Calculated properties

YAg(110) covered by Ti<sub>2</sub>AlC(0001), lattice match 3 | r2SCAN+rVV10 | work of separation 3.02 J/m² | shortest distance across 2.70 Å | contact potential 1.38 eV